Simulation summary

| crystal | symmetry | method | electron density of states mass [m_e] | effective density of conduction states at 300 K [per cm³] | distance to the next conduction band of its spin [eV] | distance to the conduction bottom of the other spin [eV] | hole mass [m_e] | hole density of states mass [m_e] |
|---|---|---|---|---|---|---|---|---|
| Li2PbUBr8 | P-1 | r2SCAN+U | 9.3 | 7.1e+20 | 0.30 | 1.05 | 2.2 | 1.5 |